DFT results

amorphous InGaO_x (In/Ga = 1/1), In atom (neighbours O at 2.00, 2.02, 2.10 and 2.14 Å; nearest metal In at 3.19 Å), quenched, defect-free, sample ID 4 by HSE06 ΔSCF on r²SCAN geometries (remark: not checked against measurements; a learned potential made the glass) -> core-level In 3d binding-energy shift (relative to its element's mean in the defect-free film) -0.44 eV
amorphous InGaZnO4 (cooled at 3 K/ps), In atom (neighbours O at 2.05, 2.10, 2.14, 2.25 and 2.29 Å; H at 1.97 Å; nearest metal Ga at 2.96 Å; 1.97 Å from the defect) at an O vacancy holding two H (charge 0; as two H on metals; the missing O was bonded to 3 In and 1 Zn; nearest metals Zn at 1.9 Å, In at 2.2 Å, In at 2.2 Å, In at 2.3 Å and Ga at 3.1 Å) by LAK ΔSCF on r²SCAN geometries (remark: not checked against measurements; a learned potential made the glass) -> core-level In 3d binding-energy shift (relative to its element's mean in the defect-free film) -0.31 eV
bixbyite In$_2$O$_3$, O-site S, charge +2, atom: In with 5 O at 2.07 to 2.66 Å and 1 S at 2.37 Å, 2.4 Å from the defect by HSE06 ΔSCF on r²SCAN geometries (remark: such values missed their lab check, which had only other elements) -> core-level In 3d binding-energy shift (relative to the same site in the perfect crystal) 1.05 eV, core-level In 3d binding-energy shift (relative to the mean over In's sites in the perfect crystal) 1.07 eV
amorphous In-Ga oxide (In:Ga = 1:2), In atom (with a share of the trapped electrons; neighbours O at 2.10, 2.17, 2.18, 2.23 and 2.38 Å; nearest metal Ga at 3.06 Å; 2.55 Å from the defect) at interstitial H (charge -1; as a hydroxyl; nearest metals Ga at 2.5 Å, In at 2.6 Å, Ga at 2.7 Å, In at 2.7 Å and In at 3.5 Å) by LAK ΔSCF on r²SCAN geometries (remark: not checked against measurements; a learned potential made the glass; metals trap two of the electrons, and in HSE06 such forms are almost never as stable as charge +1; includes a lasting rearrangement of the glass; without the cell's charged background, about 0.2 eV higher per unit of positive charge) -> core-level In 3d binding-energy shift (relative to its element's mean in the defect-free film) -0.41 eV
amorphous In-Ga-Zn-O (In:Ga:Zn = 10:1:1), In atom (neighbours O at 2.04, 2.07, 2.10 and 2.31 Å; H at 1.89 Å; nearest metal In at 3.19 Å; 1.89 Å from the defect) at an O vacancy holding two H (charge 0; as two H on metals; the missing O was bonded to 2 In, 1 Ga and 1 Zn; nearest metals Ga at 2.2 Å, Zn at 2.2 Å, In at 2.2 Å, In at 2.3 Å and In at 3.6 Å) by HSE06 ΔSCF on r²SCAN geometries (remark: not checked against measurements; a learned potential made the glass) -> core-level In 3d binding-energy shift (relative to its element's mean in the defect-free film) -0.24 eV
amorphous In-Ga-Zn-O (In:Ga:Zn = 2:2:1), In atom (neighbours O at 2.13, 2.16, 2.26, 2.41 and 2.44 Å; H at 1.89 Å; nearest metal In at 3.25 Å; 1.89 Å from the defect) at interstitial H (charge -1; as H on metal; nearest metals In at 1.9 Å, In at 2.0 Å, Zn at 2.5 Å, Ga at 2.7 Å and Zn at 3.1 Å) by r²SCAN ΔSCF (remark: not checked against measurements; a learned potential made the glass; usually not the lowest form at this charge; includes a lasting rearrangement of the glass; without the cell's charged background, about 0.2 eV higher per unit of positive charge) -> core-level In 3d binding-energy shift (relative to its element's mean in the defect-free film) 0.42 eV
amorphous Al2O3 on amorphous In3GaZn2O8, In atom (bonded to 5 O at 2.05 to 2.20 Å; 3.5 Å from the defect's centre; 6.6 Å into the amorphous In3GaZn2O8 from the interface) at an O vacancy with added 2 H (charge +4; 5.7 Å into the amorphous In3GaZn2O8 from the interface) in a stack by HSE06 ΔSCF (remark: atoms' shifts narrowly missed their lab check; one small model of the interface; includes a wider rearrangement of the stack; the passivant doesn't stay bonded at the defect; the defect has rebonded away from its first site) -> core-level In 3d binding-energy shift (relative to the same atom without the defect) 1.67 eV
amorphous In-Ga-Zn-O (In:Ga:Zn = 1:3:6), metal with a share of the trapped electrons at interstitial H (charge -1; with two electrons trapped on metals) by HSE06 ΔSCF on r²SCAN geometries (remark: not checked against measurements; a learned potential made the glass; without the cell's charged background, about 0.2 eV higher per unit of positive charge; some sites may ionize in a larger cell; some sites include a lasting rearrangement of the glass; most sites are probably less stable than at charge +1) -> core-level In 3d binding-energy shift (relative to its element's mean in the defect-free film, mean over 11 sites where that is In) -0.59 eV, core-level In 3d binding-energy shift (relative to its element's mean in the defect-free film, lowest of 11 sites where that is In) -1.18 eV, core-level In 3d binding-energy shift (relative to its element's mean in the defect-free film, highest of 11 sites where that is In) -0.06 eV, core-level Zn 2p binding-energy shift (relative to its element's mean in the defect-free film, mean over 10 sites where that is Zn) -0.17 eV, core-level Zn 2p binding-energy shift (relative to its element's mean in the defect-free film, lowest of 10 sites where that is Zn) -1.30 eV, core-level Zn 2p binding-energy shift (relative to its element's mean in the defect-free film, highest of 10 sites where that is Zn) 0.41 eV
amorphous In-Ga-Zn oxide (In:Ga:Zn = 2:3:1), In atom (with a share of the trapped electrons; neighbours O at 2.15, 2.17, 2.18, 2.22 and 2.31 Å; nearest metal Ga at 2.84 Å; 2.53 Å from the defect) at an O vacancy holding one H (charge -1; as H on metal; the missing O was bonded to 1 In and 2 Ga; nearest metals Ga at 1.6 Å, Ga at 2.2 Å, In at 2.5 Å, Ga at 2.7 Å and Ga at 3.5 Å) by LAK ΔSCF on r²SCAN geometries (remark: not checked against measurements; a learned potential made the glass; it may ionize in a larger cell; metals trap two of the electrons, and in HSE06 such forms are almost never as stable as charge +1; without the cell's charged background, about 0.2 eV higher per unit of positive charge) -> core-level In 3d binding-energy shift (relative to its element's mean in the defect-free film) -0.14 eV
amorphous InZnO_x (In/Zn = 2/1), In atom (neighbours O at 2.02, 2.05, 2.09 and 2.13 Å; nearest metal In at 3.22 Å; 2.42 Å from the defect) at an O vacancy (charge +2; the missing O was bonded to 3 In; nearest metals In at 2.2 Å, In at 2.4 Å, In at 2.6 Å, In at 3.2 Å and Zn at 3.3 Å) by HSE06 ΔSCF on r²SCAN geometries (remark: not checked against measurements; a learned potential made the glass; without the cell's charged background, about 0.2 eV higher per unit of positive charge) -> core-level In 3d binding-energy shift (relative to its element's mean in the defect-free film) 0.46 eV
amorphous In-Ga-Zn-O (In:Ga:Zn = 2:1:2), In atom (with a share of the trapped electrons; neighbours O at 2.13, 2.13, 2.27, 2.48 and 2.59 Å; nearest metal Zn at 2.86 Å; 4.5 Å from the defect) at interstitial H (charge -1; as a hydroxyl; nearest metals Zn at 2.4 Å, Ga at 2.5 Å, Ga at 2.6 Å, In at 2.8 Å and Ga at 2.8 Å) by HSE06 ΔSCF on r²SCAN geometries (remark: not checked against measurements; a learned potential made the glass; the structure isn't a minimum in HSE06; it may ionize in a larger cell; metals trap two of the electrons, and in HSE06 such forms are almost never as stable as charge +1; includes a lasting rearrangement of the glass; without the cell's charged background, about 0.2 eV higher per unit of positive charge) -> core-level In 3d binding-energy shift (relative to its element's mean in the defect-free film) -0.62 eV
amorphous In-Ga-Zn-O (In:Ga:Zn = 1:3:2), In atom (neighbours O at 2.12, 2.15, 2.16, 2.24, 2.29 and 2.32 Å; nearest metal Ga at 3.02 Å; 2.46 Å from the defect) at interstitial H (charge +1; as a hydroxyl; nearest metals Zn at 2.4 Å, In at 2.5 Å, In at 2.8 Å, Ga at 2.9 Å and Zn at 2.9 Å) by HSE06 ΔSCF on r²SCAN geometries (remark: not checked against measurements; a learned potential made the glass; without the cell's charged background, about 0.2 eV higher per unit of positive charge) -> core-level In 3d binding-energy shift (relative to its element's mean in the defect-free film) 0.29 eV
amorphous InZnO_x (In/Zn = 1/2), In atom (with a share of the trapped electrons; neighbours O at 2.17, 2.19, 2.28, 2.28 and 2.41 Å; nearest metal Zn at 2.83 Å; 2.04 Å from the defect) at an O vacancy (charge 0; the missing O was bonded to 2 In and 3 Zn; nearest metals Zn at 2.0 Å, In at 2.0 Å, Zn at 2.1 Å, In at 2.2 Å and Zn at 2.5 Å) by HSE06 ΔSCF on r²SCAN geometries (remark: not checked against measurements; a learned potential made the glass; it may ionize in a larger cell) -> core-level In 3d binding-energy shift (relative to its element's mean in the defect-free film) -0.76 eV
amorphous In-Ga-Zn oxide (In:Ga:Zn = 3:1:1), In atom (neighbours O at 2.10, 2.14, 2.20 and 2.28 Å; H at 1.81 Å; nearest metal Zn at 2.92 Å; 1.81 Å from the defect) at interstitial H (charge -1; as H on metal; nearest metals In at 1.8 Å, Ga at 1.9 Å, In at 2.8 Å, In at 3.0 Å and In at 3.2 Å) by HSE06 ΔSCF on r²SCAN geometries (remark: not checked against measurements; a learned potential made the glass; usually not the lowest form at this charge; without the cell's charged background, about 0.2 eV higher per unit of positive charge) -> core-level In 3d binding-energy shift (relative to its element's mean in the defect-free film) -0.22 eV
zinc-blende InP, complex formed by H at an interstitial site and H at an interstitial site, charge 0, atom: In with 4 P at 2.54 to 2.59 Å, 2.4 Å from the defect by r²SCAN ΔSCF (remark: such values missed their lab check, which had only other elements; one k-point can split like atoms by about 0.3 eV) -> core-level In 3d binding-energy shift (relative to the perfect crystal) 0.02 eV, initial-state part of the In 3d shift (relative to the perfect crystal) 0.02 eV, final-state (screening) part of the In 3d shift (relative to the perfect crystal) 0.00 eV
amorphous In-Ga-Zn-O (In:Ga:Zn = 2:1:1), metal atom (of those within 4 Å) whose 1s level changes most at an O vacancy (charge +2) by r²SCAN ΔSCF (remark: not checked against measurements; a learned potential made the glass; without the cell's charged background, about 0.2 eV higher per unit of positive charge; some sites include a lasting rearrangement of the glass) -> core-level In 3d binding-energy shift (relative to its element's mean in the defect-free film, mean over the 6 sites where it's bonded to 4 O) 0.58 eV, core-level In 3d binding-energy shift (relative to its element's mean in the defect-free film, mean over the 5 sites where it's bonded to 5 O) 0.45 eV